DFT results

Formula; Functional; Remark; Result
cubic Ag(110)/cubic IrSb₃(110); r2SCAN+rVV10; -; shortest nearest-neighbour distance across the interface 2.63 Å
Al0.8125Ga0.1875As/AlAs0.4375P0.5625 on GaAs(110); HSE06 + SOC; -; "conduction band offset ΔE_c (positive if lower in Al₀.₈₁₂₅Ga₀.₁₈₇₅As) -0.276 eV; valence band offset ΔE_v (positive if lower in AlAs₀.₄₃₇₅P₀.₅₆₂₅) 0.304 eV; calculated energy gap of Al₀.₈₁₂₅Ga₀.₁₈₇₅As 1.961 eV; calculated energy gap of AlAs₀.₄₃₇₅P₀.₅₆₂₅ 1.989 eV"
film of crystalline Nb₃Pt on ZrO₂, with 7 interfacial O atoms per nm²; r2SCAN; "a learned potential made the glass; this method failed its lab check"; effective metal work function 4.030 eV
orthorhombic IrSi(011)/rhombohedral InSe(0001); r2SCAN+rVV10; -; "shortest nearest-neighbour distance across the interface 2.58 Å; interfacial dipole 0.48 eV"
rhombohedral Bi₃Se₄(0001) contact to tetragonal XeF₂(110); r2SCAN+rVV10 with HSE06 band edges; this method failed a lab check: a barrier's change between two metals on one substrate; "n-type Schottky barrier height 0.64 eV; p-type Schottky barrier height 3.24 eV"
cubic NbIr₃(100)/tetragonal NbBO₄(110); r2SCAN+rVV10; -; "shortest nearest-neighbour distance across the interface 2.00 Å; interfacial dipole -0.34 eV"
Pm-3m ScAl3(100) on P42/mnm TiO2(100); r2SCAN+rVV10; this method failed a lab check: work of separation; ideal work of separation (W_sep) 1.38 J m⁻²
hexagonal Ti(0001)/cubic CuS₂(110); r2SCAN+rVV10; -; "ideal work of separation (W_sep) 4.86 J m⁻²; shortest nearest-neighbour distance across the interface 2.28 Å; ΔΦ (Ti relative to CuS₂) -0.63 eV"